Computed values

| crystal | case | theory | remark | result |
|---|---|---|---|---|
| a-Si3N4 with 4.3 NH2/nm² and 4.3 NH/nm² | reaction NH2* + HCOOH → O2CH* + NH3, surface cell area 1.16 nm² | r2SCAN+rVV10 | its edge-sharing tetrahedra may be unusually reactive; one patch of a glass that a learned potential made; the slab has a lower form | bond distance of the new Si-O bond in the final state 1.69 angstrom |
| bare (100)-oriented Si0.5Ge0.5 surface reconstructed into a p(2×2) pattern of tilted dimers | SiCl4 adsorbed, lateral cell area 1.22 nm², under 10 Pa of gas | transition-state theory on optB88-vdW//r2SCAN+rVV10 | not checked against measurements; one random arrangement of the alloy | log₁₀ of the equilibrium fractional surface coverage of the undissociated molecule at 250 °C, reactions excluded -7.1 |